{"compound": "Ga3AlNAs3", "space_group": "Pmm2", "method": "HSE06 hybrid DFT", "formation energy from the elements [eV/atom]": -0.38}